First-principles data

| formula | space group | system | theory | remark | result |
|---|---|---|---|---|---|
| Fe$_{2}$Ni | P-3m1 | under biaxial strain of -2% in the (11-20) plane | DFT-PBEsol | doubtful | spin polarisation near the Fermi level -32.58 %; energy relative to the unstrained cell 10.45 meV/atom |
| Sr$_{2}$Mn$_{4}$PbSi$_{3}$ | Amm2 | - | BEEF-vdW | - | net moment 0.78 μB/atom |
| ZrMoN$_{2}$ | P-6 | - | PET-OMat-S (machine-learned potential) | - | elastic constant C44 137.0 GPa; Poisson's ratio (Hill average) 0.288; longitudinal speed of sound in a polycrystal 7.575 km/s; transverse speed of sound in a polycrystal 4.130 km/s; elastic Debye temperature 601.9 K |
| La$_{2}$Rh$_{4}$FeBi$_{3}$ | P-4m2 | - | DFT-PBEsol | not the ground state; without LO-TO splitting | top optical phonon 220 cm-1 |
| Mo$_{3}$Pt$_{5}$ | Pmm2 | - | hybrid DFT (HSE06) | - | calculated band gap 0.00 eV |
| Rb$_{2}$Pt$_{3}$S$_{4}$ | Fmmm | -3% biaxial strain parallel to (001), zero out-of-plane strain | HSE06@PBE | - | calculated band gap 2.26 eV |
| PdNiSi | P4/nmm | on the lattice of PdNiGe | hybrid DFT (HSE06) | - | density of states within about 0.2 eV of the Fermi level 0.127 states/eV per atom |
| Sr$_{4}$CdS$_{5}$ | I4/m | - | hybrid DFT (HSE06) | - | calculated smallest direct gap 3.170 eV |
| CsK$_{2}$Ag$_{3}$C$_{6}$ | C2/m | - | HSE12 | - | calculated smallest direct gap 4.108 eV |
| La$_{2}$S$_{2}$Te | R3m | - | rev-vdW-DF2 | - | calculated smallest direct gap 1.516 eV |
| Sr$_{3}$Ta$_{2}$TiO$_{9}$ | P-3m1 | uniaxial [11-20] strain of -1.6% | DFT-PBEsol | - | density of states within about 0.4 eV of the Fermi level 0.218 states/eV per atom; energy relative to the unstrained cell 2.399 meV/atom; uniaxial stress, positive in tension -3.615 GPa |
| V$_{2}$NbCu$_{3}$ | P4/mmm | - | TM | - | energy of formation 0.14 eV/atom |